Ti2Co3Al (Cmmm), Ta-on-Ti substitution, 1 in every 8 substituted by vdW-DF-C09 => D(E) averaged from about 0.4 eV below to about 0.4 eV above EF 0.911 states/eV per atom, degree of spin polarisation around EF 8.66 %, total spin moment per cell 6.382 Bohr magnetons, max. atomic spin moment ms 0.601 Bohr magnetons
FeCo3Si4 (R3), neutral Co antisite on the Si site (next to 5 Co, 2 Fe and 6 Si), supercell of 32 atoms by DFT-r2SCAN => D(E) averaged from about 0.4 eV below to about 0.4 eV above EF 0.400 states/eV per atom, degree of spin polarisation around EF -35.59 %, total spin moment per cell 11.62 Bohr magnetons, max. atomic spin moment ms 1.819 Bohr magnetons
Cu6InSn (P-6m2), Zn-on-Cu substitution (site 2 of 2), 1 in every 18 substituted by DFT-HSE06 => D(E) averaged from about 0.4 eV below to about 0.4 eV above EF 0.216 states/eV per atom
silver(II) sulfate (AgSO4) (P-1) by DFT-PBEsol => D(E) averaged from about 0.4 eV below to about 0.4 eV above EF 0.314 states/eV per atom